{"compound": "Ga2AlP3", "space_group": "C2", "method": "DFT (r2SCAN)", "E_f [eV/atom]": -0.59}
{"compound": "rhombohedral Co4 Cu2 Ni1", "space_group": "R-3m, rhombohedral", "system": "(11-20)-oriented surface, film 4.9 angstroms in thickness", "method": "PET-OMat-S (machine-learned potential)", "surface energy γ [J/m2]": 2.25}
{"compound": "Ge4SSe3", "system": "B substituting for Ge (site 3 of 4) in a sheet, 1 in 16", "method": "hybrid DFT (HSE06)", "remark": "doubtful", "calculated widest band gap in the vicinity of the Fermi level [eV]": 0.500, "net spin magnetisation per cell [μ_B]": 1}
{"compound": "orthorhombic O2 Sr1", "space_group": "Cmcm, orthorhombic", "system": "Y_Sr defect, 1/12 substitution", "method": "DFT (PBEsol)", "net spin magnetisation per cell [μ_B]": 1, "largest local spin magnetic moment μ_spin [μ_B]": 0.467}
{"compound": "Ba4GaO", "space_group": "Pmn21", "method": "DFT (PBEsol)", "DOS within ~0.4 eV of E_F [states/eV per atom]": 0.934}
{"compound": "tetragonal Hf1 Mn2 Nb1", "space_group": "P4/mmm, tetragonal", "system": "Zr_Nb defect, 1/8 substitution", "method": "DFT (r2SCAN)", "substitution energy [eV]": 0.41}
{"compound": "Ag15InSn4", "space_group": "P4/mmm", "system": "neutral In interstitial, 40-atom cell, from the pure elements", "method": "SevenNet-l3i5 (machine-learned potential)", "remark": "doubtful: the cell, or its vacuum, may be too small for this result", "E_form [eV]": 1.75}
{"compound": "L21 MgNi2Sb", "system": "Mn_Ni defect, 1/16 substitution", "method": "DFT (r2SCAN)", "DOS within ~0.4 eV of E_F [states/eV per atom]": 0.426, "spin polarisation of the electronic states near the Fermi level [%]": 1.10, "net spin magnetisation per cell [μ_B]": 3.682, "largest local spin magnetic moment μ_spin [μ_B]": 3.662}
{"compound": "Cr2GaC MAX phase", "space_group": "P63/mmc", "system": "W substituting for Cr, 1 in 16", "method": "HSE03", "DOS within ~0.4 eV of E_F [states/eV per atom]": 0.445}
{"compound": "UCu2P2", "space_group": "P-3m1", "system": "(11-20) surface, 3.8 Å film", "method": "DFT (LDA)", "remark": "doubtful: it includes the strain energy of another functional's geometry", "surface energy γ [J/m2]": 1.47}
{"compound": "rhombohedral Bi2 Hg1 Sn1", "space_group": "R-3m, rhombohedral", "system": "(11-20)-oriented surface, film 8.8 angstroms in thickness", "method": "HSE12", "remark": "doubtful: it includes the strain energy of another functional's geometry", "surface energy γ [J/m2]": 0.31}
{"compound": "orthorhombic Ca1 Ir1 Mg2", "space_group": "Cmcm, orthorhombic", "system": "Ag_Mg defect, 1/16 substitution", "method": "rMS-RPBEl", "DOS within ~0.4 eV of E_F [states/eV per atom]": 0.416}